Simulation summary

Compound  Space group  Case  Functional  Remark  Result
(11-20) Co2PdNi surface  P-6m2  7.7 Å thick film  PBEsol  -  work function 4.61 eV
(10-10) YbAuIn surface  P-62m  20.2 Å thick film  HSE06  doubtful  density of states within about 0.2 eV of the Fermi level 0.417 states/eV per atom
Mg2GaSbN4  Pmn2_1  Pb_Ga defect, 1 of 4 replaced  HSE06  doubtful: it includes the strain energy of another functional's geometry  substitution energy 4.14 eV
Ba3AlGaGeSi  Cc  -  r2SCAN  -  volume 31.3 Å³/atom
(110) monoclinic V6C5 surface  C2/m  8.4 Å thick film  HSE06  -  density of states within about 0.2 eV of the Fermi level 0.391 states/eV per atom
CsRbO2Cl  Cm  -  PBEsol  -  energy of formation -1.27 eV/atom
MgCdZnO3  P-4m2  -  r2SCAN+D3(BJ)  -  calculated widest gap near the Fermi level 1.179 eV; calculated gap between filled and empty levels 1.179 eV
ordered VPtS1.5Se2.5  Cm  P_S defect (site 2 of 3), 1 of 6 replaced  rVV10  doubtful: it relaxed to a cell whose proportions differ from the given one's by over 8%  substitution energy 0.84 eV